First-principles data

## reaction Si3H8* → SiH3SiH2* + SiH3* on Si-terminated CoSi2(111) precovered with 3.4 acac per nm², 1.49 nm² cell, acac: acetylacetonate
rev-vdW-DF2 results
remark: the layer has a lower arrangement that the search missed; the barrier may be too low, as DFT didn't follow the whole path
Si-Si distance in the transition state (breaking bond): 2.89 Å
magnitude of the transition state's imaginary frequency (rigid slab): 157 cm-1
net Bader charge on the adsorbate in the transition state: -0.36 e
zero-point correction to the forward barrier: -0.04 eV